r2SCAN gives DyTl2In in P4/mmm a crystal density of 11.10 g cm⁻³, an energy relative to the most stable decomposition products of 13 meV per atom and a total DOS at the Fermi energy of 0.52 per eV per atom.
r2SCAN gives rock-salt PbTe a crystal density of 7.96 g cm⁻³, an energy relative to the most stable decomposition products of -297 meV per atom and a cohesive energy of 3.05 eV per atom. As measured, it has a density of 8.25 g/cm³ (NaCl type, X-ray density from lattice constant) and a cohesive energy of 465 kJ/mol (heats of formation).
r2SCAN predicts that HfZnAl2 in #152 has a crystal density of 7.56 g cm⁻³, an energy relative to the most stable decomposition products of -10 meV per atom, a cohesive energy of 4.18 eV per atom and a total DOS at the Fermi energy of 0.22 per eV per atom.
r2SCAN predicts that MgMnSeS in P4/nmm has a crystal density of 4.19 g cm⁻³, an energy relative to the most stable decomposition products of 39 meV per atom and a cohesive energy of 3.88 eV per atom.